Calculated properties

formula; space group; system; theory; remark; result
rhombohedral Ti6HfCN6; R3m; O atom occupying a N lattice site (ON) (site 6 of 6), 4.17% O; DFT (r2SCAN); -; DOS within ~0.4 eV of E_F 0.379 states/eV per atom
monoclinic Hf5AlSn2; C2/c; neutral Hf monovacancy (VHf) (15-fold site), 32-atom cell; OFR2; -; DOS within ~0.4 eV of E_F 0.825 states/eV per atom
tetragonal MnPt4Ni5; P4/m; neutral Ni monovacancy (VNi) (next to 2 Mn, 4 Ni and 6 Pt), 30-atom cell; DFT (r2SCAN); -; "DOS within ~0.4 eV of E_F 0.904 states/eV per atom; DOS spin polarization near E_F -45.09 %; net spin magnetization integrated over the cell 26.53 Bohr magnetons; largest on-site spin moment 3.798 Bohr magnetons"
tetragonal Ta19VMo12; I4mm; -; TPSS; -; DOS within ~0.4 eV of E_F 0.902 states/eV per atom
orthorhombic FeCoAl12; Amm2; neutral Co-on-Al antisite (CoAl) (next to 10 Al and 1 Fe), 28-atom cell; DFT (r2SCAN); -; DOS within ~0.4 eV of E_F 0.331 states/eV per atom
tetragonal Pt4GaSn; P4/mmm; Cd atom occupying a Ga lattice site (CdGa), 1 in 4; OFR2; -; DOS within ~0.4 eV of E_F 0.370 states/eV per atom
hexagonal ordered Sc1.5Al0.5N; P63/mmc; -; HISS; -; DOS within ~0.4 eV of E_F 0.252 states/eV per atom
orthorhombic Y3Pd4Ga4; Immm; -; DFT (PBEsol); -; DOS within ~0.4 eV of E_F 0.558 states/eV per atom
monoclinic In3GaP2Sb2; Pm; neutral P monovacancy (VP) (next to 2 Ga and 2 In), 32-atom cell; HSE03; -; DOS within ~0.4 eV of E_F 0.150 states/eV per atom
rhombohedral Ca3Cu7ZnAg; R-3m; -; MS-PBEl; -; DOS within ~0.4 eV of E_F 0.434 states/eV per atom
hexagonal Zr2V3Ir; P63/mmc; neutral vanadium-on-Ir antisite, 36-atom cell; vdW-DF-cx; -; DOS within ~0.4 eV of E_F 1.149 states/eV per atom
Zr4RuPd; P4/mmm; neutral Ru vacancy, 24-atom cell; hybrid DFT (HSE06); -; DOS within ~0.4 eV of E_F 0.613 states/eV per atom
Ta2MoWN2; P4mm; -; DFT (r2SCAN); -; "DOS within ~0.4 eV of E_F 0.225 states/eV per atom; energy relative to the composition-weighted average of TaMoN and TaWN in their P4/nmm forms -1.494 meV atom⁻¹"
tetragonal ScTi2Co3; P4/mmm; neutral Sc monovacancy (VSc), 24-atom cell; DFT (r2SCAN); doubtful; "DOS within ~0.4 eV of E_F 0.468 states/eV per atom; DOS spin polarization near E_F 45.30 %; net spin magnetization integrated over the cell 6.01 Bohr magnetons; largest on-site spin moment 1.295 Bohr magnetons"
Ta2WGe3Si3; C2; neutral Ta vacancy, 27-atom cell; optB88-vdW; -; DOS within ~0.4 eV of E_F 0.309 states/eV per atom
monoclinic YCo4Ni8; C2/m; neutral Co-on-Ni antisite (CoNi) (10-fold site), 26-atom cell; MS-B86bl; -; "DOS within ~0.4 eV of E_F 0.871 states/eV per atom; DOS spin polarization near E_F -58.19 %; net spin magnetization integrated over the cell 22.99 Bohr magnetons; largest on-site spin moment 1.661 Bohr magnetons"
CaMg8; I4/mmm; Li substituting for Mg (next to 1 Ca and 11 Mg), 1 in 24; optB86b-vdW; -; DOS within ~0.4 eV of E_F 0.492 states/eV per atom
211 MAX phase vanadium aluminum carbide; -; -; r2SCAN+rVV10; -; DOS within ~0.4 eV of E_F 0.531 states/eV per atom
Co4NiSi10; I4/mmm; Ir substituting for Co (site 2 of 2), 25% Ir; rev-vdW-DF2; -; DOS within ~0.4 eV of E_F 0.286 states/eV per atom
tetragonal Zr2Pd2Ag2InAl; P-4m2; neutral Al-on-In antisite (AlIn), 32-atom cell; mBEEF; -; DOS within ~0.4 eV of E_F 0.411 states/eV per atom
CrCo2Zn2; I4/mmm; Mn substituting for Cr, 1 in 5; hybrid DFT (HSE06); doubtful: the cells may differ in a second way, such as a distortion that only some of them made, so their differences needn't come from the stated change; DOS within ~0.4 eV of E_F 0.406 states/eV per atom
tetragonal Ti5CuSb2; I4/mcm; -; DFT-LDA; -; DOS within ~0.4 eV of E_F 1.216 states/eV per atom
tetragonal CrAg3S4; I-42m; Sb atom occupying a S lattice site (SbS), 1 in 16; DFT (PBEsol); -; "DOS within ~0.4 eV of E_F 0.386 states/eV per atom; DOS spin polarization near E_F 49.24 %; net spin magnetization integrated over the cell 4.24 Bohr magnetons; largest on-site spin moment 1.352 Bohr magnetons"
tetragonal Ti3Cu; P4/mmm; -; vdW-DF-cx; -; DOS within ~0.4 eV of E_F 1.041 states/eV per atom
Hf7TiC6N2; Cm; B substituting for N (site 2 of 2), 1 in 4; DFT (r2SCAN); -; DOS within ~0.4 eV of E_F 0.140 states/eV per atom
L12 VCo3; -; -; r2SCAN+SOC; -; DOS within ~0.4 eV of E_F 0.790 states/eV per atom
tetragonal ZrCrB; P4/nmm; -; LAK; -; DOS within ~0.4 eV of E_F 0.589 states/eV per atom
AlB2-type ZrB2; P6/mmm; -; DFT (PBEsol); -; DOS within ~0.4 eV of E_F 0.107 states/eV per atom
cubic Rh2CuSi; Fm-3m; -; hybrid DFT (HSE06); -; DOS within ~0.4 eV of E_F 0.260 states/eV per atom
B2 AgCd; -; -; AM05; -; DOS within ~0.4 eV of E_F 0.251 states/eV per atom
tetragonal Mg2La3Ag; P4/mmm; Au atom occupying an Ag lattice site (AuAg), 1 in 4; hybrid DFT (HSE06); -; DOS within ~0.4 eV of E_F 0.818 states/eV per atom
tetragonal Ag2Co6CuIrAl6; I4mm; -; EV93; -; "DOS within ~0.4 eV of E_F 0.629 states/eV per atom; DOS spin polarization near E_F -40.37 %; largest on-site spin moment 1.748 Bohr magnetons"